DFT results

amorphous In2O3, In atom (bonded to 6 O; 2.75 Å from the defect) at interstitial H (charge +1; as a hydroxyl; nearest metals In at 2.4 Å, In at 2.7 Å, In at 2.8 Å, In at 2.9 Å and In at 3.7 Å) | LAK on r2SCAN geometries (remark: such values missed their lab check, which had only other elements; a learned potential made the glass) | quadrupole coupling constant C_Q of ¹¹⁵In 179 MHz
amorphous ternary oxide containing indium and gallium in a mole ratio of 3 to 1, In atom (bonded to 5 O at 2.02 to 2.28 Å), sample 8, generated by quenching, no defect introduced | HSE06 on r2SCAN geometries (remark: such values missed their lab check, which had only other elements; a learned potential made the glass) | quadrupole coupling constant C_Q of ¹¹⁵In -266 MHz
amorphous ternary oxide containing indium and gallium in a mole ratio of 1 to 2, In atom (bonded to 6 O; to 5 O without the defect; 2.85 Å from the defect) at interstitial H (charge -1; as a hydroxyl; nearest metals Ga at 2.5 Å, Ga at 2.6 Å, In at 2.8 Å, In at 3.0 Å and In at 3.1 Å) | HSE06 on r2SCAN geometries (remark: such values missed their lab check, which had only other elements; a learned potential made the glass; metals trap two of the electrons, and in HSE06 such forms are almost never as stable as charge +1; includes a lasting rearrangement of the glass) | quadrupole coupling constant C_Q of ¹¹⁵In 201 MHz
amorphous In-Ga-Zn oxide (In:Ga:Zn = 3:2:1), In atom (bonded to 6 O at 2.02 to 2.60 Å), defect-free, quenched sample 8 | r2SCAN meta-GGA (remark: such values missed their lab check, which had only other elements; a learned potential made the glass) | quadrupole coupling constant C_Q of ¹¹⁵In 314 MHz | quadrupolar asymmetry parameter η$_{Q}$ 0.78